First-principles data

formula & space group & system & functional & remark & result & lab value \\
\hline
Ta$_{3}$Re$_{7}$ & #156 & - & r²SCAN & - & ΔE$_{f}$ 0.14 eV/atom & - \\
RuIrSi$_{4}$ & #123 & on the lattice of RuCoSi4 & GGA-PBE & - & density of states within about 0.2 eV of the Fermi energy 0.485 states/eV per atom & - \\
VReS4 & - & atomically thin sheet, biaxial in-plane strain ε = +1% & AM05 & - & ionization potential 5.68 eV & - \\
CdHf$_{5}$ & #189 & - & r²SCAN & - & crystal density 12.74 g/cm³; mean NN distance 3.105 Å; unit cell dimension a 5.455 Å; c-axis lattice parameter 5.083 Å; mean distance between the cadmium site and the 12 closest atoms 3.126 Å & - \\
Na$_{4}$MgTe$_{2}$Cl$_{2}$ & #139 & -1.5% uniaxial strain along [110] & HSE & doubtful: the step to a band edge, which was taken from another method's bands, may not hold here & calculated E$_{g}$ 1.37 eV & - \\
ordered In$_{0.5}$Ga$_{0.5}$N & #156 & P3m1 order with 12% unlike pairs & BLYP & doubtful: it includes the strain energy of another functional's geometry & energy relative to the P3m1 ordering with 25% unlike pairs -0.502 meV/atom & - \\
ZrPt2NiSi4 & Pm & -2.4% uniaxial strain along [001] & GGA-PBE & - & density of states within about 0.2 eV of the Fermi energy 0.538 states/eV per atom; E$_{strain}$ 2.130 meV/atom; uniaxial stress (tension positive) -1.900 GPa & - \\
MoReSe$_{4}$ & - & sheet & DFT-LDA & - & density of states within about 0.2 eV of the Fermi energy 0.416 states/eV per atom & - \\
Li$_{4}$TeSeO$_{8}$ & #38 & -1.5% biaxial strain in the (001) plane & MACE-MPA-0+D3(BJ) (machine-learned potential) & - & volume 11.2 A^3/atom & - \\
zinc-blende ZnSe & #216 & -3% biaxial strain in the (001) plane & HSE06@PBE & - & calculated E$_{g}$ 2.40 eV & unstrained ZnSe (cubic, F-43m): band gap = 2.67 eV (300 K) \\
rock-salt barium oxide & - & at 1 GPa & r²SCAN & - & m$_{e}$* 0.47 m₀ & BaO (phase not stated) at ambient pressure: electron mass = 0.59 m_e (600 K, Hall mobility) \\
BiSb (bismuth antimonide) & #216 & - & WC & doubtful: it includes the strain energy of another functional's geometry & ΔE$_{f}$ 0.33 eV/atom & - \\
MnIr$_{3}$ & #63 & -1% biaxial strain in the (001) plane & GGA-PBEsol & - & maximum distance from Ir to its first-shell neighbors 2.704 Å; lattice strain perpendicular to the (001) planes 0.610 % & - \\
ordered Na$_{0.4}$Li$_{0.6}$F & #139 & +1.5% biaxial strain in the (001) plane & GGA-PBEsol & - & E$_{strain}$ 1.548 meV/atom; avg. in-plane stress (+ = tension) 1.601 GPa & - \\
HfZrTiSe6 & P3m1 & - & rev-vdW-DF2 & doubtful & density of states within about 0.2 eV of the Fermi energy 0.154 states/eV per atom & - \\
TaMo$_{3}$N$_{4}$ & #10 & +2.25% uniaxial strain along [001], other dimensions held & DFT-LDA & - & density of states within about 0.2 eV of the Fermi energy 0.509 states/eV per atom & - \\